GGA-PBEsol run on B3NP2 in Imm2, +3.6% uniaxial strain along [001] finished: lowest zone-center optical phonon frequency (negative if imaginary) = 286.4 cm-1, κ_l,avg (300 K) = 106.8 W/m·K, mean κ_lat of the monoisotopic crystal at room temperature = 112.1 W/m·K
LDA run on Ni2Te in Cmcm finished: lowest zone-center optical phonon frequency (negative if imaginary) = 81.98 cm-1
r²SCAN run on In3BP4 in P-4m2 (remark: doubtful) finished: m_e* = 0.26 m0
TASK run on Be4Se3O in P-43m, +1% uniaxial strain along [110] finished: calculated band gap = 2.78 eV